Within RPBE//rev-vdW-DF2, the bond scission of adsorbed CH3CH2CH2CH2 that gives CH3CH2CHCH2* and H* on iridium (100) (remark: not checked against measurements) is found to have a reaction energy with each species adsorbed separately of -0.38 eV.
Within HSE06, interstitial O in non-crystalline In2O3 (at a site where it rests at charge 0 as a peroxide ion, with O bonded to In at 2.20 Å, In at 2.49 Å, In at 2.58 Å, In at 2.65 Å, and O bonded to In at 2.21 Å, In at 2.27 Å, In at 2.31 Å) (remark: a learned potential made the glass; not checked against measurements, and a related check on crystals missed; the RPA puts such levels lower in energy; one site in one model) is found to have a (-2/0) defect level below the bottom of the conduction band of 0.52 eV.
A Ga atom (neighbours O at 1.80, 1.84, 1.84 and 1.85 Å; nearest metal Ga at 2.90 Å; 2.68 Å from the defect) at an O vacancy (charge +2; the missing O was bonded to 3 Ga; nearest metals Ga at 2.1 Å, Ga at 2.3 Å, Ga at 2.7 Å, Ga at 2.7 Å and Ga at 3.8 Å) in non-crystalline In-Ga oxide of metal composition In:Ga = 1:5 was studied in HSE06 ΔSCF on r²SCAN geometries (remark: not checked against measurements; a learned potential made the glass; without the cell's charged background, about 0.2 eV higher per unit of positive charge), where its E_B(Ga 2p) − ⟨E_B(Ga 2p, defect-free film)⟩ equals 0.39 eV.
The etch step Br2(g) → Br (on 1 N and 1 Si) + Br (on 1 Si) (Br2 breaking its Br-Br bond) on bare (0001) surface of β-Si3N4 (lateral cell size: 1.50 nm²) was studied in r²SCAN+rVV10 (remark: the surface is metastable, as it has a lower form; charges from the smooth valence density), where its transition-state Bader charge summed over all atoms of the incoming gas equals -0.07 e and its net charge of the gas-derived atoms from Bader analysis of the adsorbed product state equals -0.64 e.
Within rev-vdW-DF2, subsurface interstitial F under the Al/Ru-terminated RuAl(110) surface (the most weakly bound atom of an adsorbed layer of 5.3 F atoms/nm² (4 per cell), with the others left on the surface, most stable site up to 2.15 Å deep) is found to have a maximum host-atom displacement induced by all F atoms in the cell of 0.55 Å and a host-lattice strain energy per cell due to all F atoms of 2.93 eV.
Within r2SCAN, an aluminum substitutional on lanthanum adjacent to an oxygen monovacancy (AlLa–VO) in A-lanthanum(III) oxide (charge 0, at a 4-fold site of O, C1 but nearly Cs symmetry, local vibrational mode: the highest of 2, mainly a stretch of O-Al) (remark: may lie within the host's longitudinal optical band) is found to have a kinetic energy distribution (KED) fraction for the most strongly contributing of 3 O atoms located 1.85 Å from the defect Al of 0.41, a KE(O)/KE(mode) for O at 1.85 Å from defect Al (2nd highest ratio of 3 such atoms) of 0.26, a proportion of the vibrational mode's kinetic energy localised on the aluminum of the defect of 0.12 and a proportion of the vibrational mode's kinetic energy carried by an O neighbour 1.85 Å away from the Al of the defect (3rd greatest share of 3 such neighbours) of 0.07.
the reaction Al(C2H5)3* → Al(C2H5)2* + C2H5* on Al-terminated Al3Ti(110) precovered with 5.0 C2H5 per nm² (1.4 nm² cell) was studied in RPBE//rev-vdW-DF2 (remark: the layer rearranges into a higher form than its reference, and a lower one may exist; further bonds break past the saddle), where its transition-state level on the energy profile, with the gas-phase reactant as zero equals 3.69 eV.
Within HSE06 ΔSCF on r²SCAN geometries, an In atom (neighbours O at 2.12, 2.14, 2.16, 2.18, 2.19 and 2.19 Å; nearest metal Ga at 2.95 Å) in a-In–Ga–Zn–O with cation ratio In:Ga:Zn = 3:2:1 (defect-free, melt-quenched sample 3) (remark: not checked against measurements; a learned potential made the glass) is found to have an E_B(In 3d) − ⟨E_B(In 3d, defect-free film)⟩ of -0.52 eV.